LDA gives a freestanding sheet of antimony telluride (-3% in-plane biaxial strain) a lowest optical phonon frequency at Γ (imaginary shown as negative) of 49.59 cm-1.
PET-OMat-S (machine-learned potential) gives a sheet of CdF2 a lowest optical phonon frequency at Γ (imaginary shown as negative) of 235.0 cm-1.
r²SCAN gives titanium tungsten nitride (TiWN$_{2}$) (space group Pmm2, orthorhombic) (remark: doubtful: differences from other cells or methods may come from unequal k-meshes, smearings or other settings) a lowest optical phonon frequency at Γ (imaginary shown as negative) of 244.5 cm-1.
PET-MAD-S 1.6+D3(BJ) (machine-learned potential) predicts that Hf1 S1 Se1 (space group C2/m, monoclinic) has a lowest optical phonon frequency at Γ (imaginary shown as negative) of 56.41 cm-1.